{"compound": "HF attack on a Ga(OH)2(H2O)-NH2 cluster representing GaN with Ga–N bond rupture in aqueous medium", "system": "with 3 extra explicit water molecules and 1 M etchant, route where the new group first attaches to the metal", "method": "ωB97M-V/C-PCM//B3LYP-D4", "remark": "this method missed its lab check; the metal has fewer neighbors than in many solids, so may react far more easily than its film; the metal may hold too few waters; ωB97M-V's barriers on metals are below measured ones", "activation free energy at 25 °C (largest rise from the reactants or any earlier minimum) [kJ/mol]": 40.1, "log₁₀(k_TST/s⁻¹) per bond (25 °C, [etchant] = 1 M)": 5.8}
{"compound": "theta-Al2Cu", "space_group": "I4/mcm", "system": "point defect Al(Cu)", "method": "r2SCAN meta-GGA", "remark": "not checked against measurements", "lowest principal value of the force dipole tensor (positive when it dilates the crystal) [eV]": 5.1, "P2, elastic dipole tensor eigenvalue with P1 ≤ P2 ≤ P3 (positive for expansion) [eV]": 5.1, "largest principal value of the elastic dipole tensor (positive for lattice expansion) [eV]": 6.2}
{"compound": "the gas-phase dissociative electron attachment e⁻ + Si(OH)2(OEt)2 → Si(OH)2(OEt) + OEt⁻", "method": "ωB97M-V//ωB97X-D3(BJ)", "remark": "not checked against measurements", "thermochemical threshold at 0 K [eV]": 3.77}
{"compound": "(0001)-oriented LaF3 surface", "system": "reaction La* + 3 F* + SiH4(g) → La vacancy + LaHF2(g) + SiH3F(g) at a top La atom (originally bonded to 9 F), 1.33 nm² supercell", "method": "RPBE//r²SCAN+rVV10", "remark": "r2SCAN+rVV10 missed its lab check on which materials etch", "overall reaction energy, normalised to the number of atoms removed [eV]": 4.47}